* slab model of the antipolar orthorhombic Pbca Hf0.5Zr0.5O2 (011) surface (free-standing, 5 cation layers), 10.0 x 5.2 x 5.1 Å reference cell for hkl, interleaved Hf and Zr planes, uncovered surfaces: one-shot HSE06 on r2SCAN+rVV10 orbitals and geometries (remark: not checked against measurements; it may have no barrier to the lower form; only metastable) γ_surf (mean of both faces) 1.7 J m-2, energy with respect to the bulk monoclinic (P21/c) phase 839.5 meV per cation
* freestanding ZrO2 membrane with (001) faces and 4 cation layers, derived from the polar oIII polymorph (Pca2_1), polar axis: c, cell area: 27 Å², adsorbed H2O: 2 per face, H⁺ moved from positive to negative face: 1: r2SCAN+rVV10 (remark: not checked against measurements) γ_surf (mean of both faces, relative to the crystal and free H2O at 0 K) -0.2 J m-2, formation energy relative to monoclinic P21/c bulk and gas-phase H2O at 0 K -46.7 meV per cation, parent bulk phase energy with the monoclinic (P21/c) bulk set to zero 34.8 meV per cation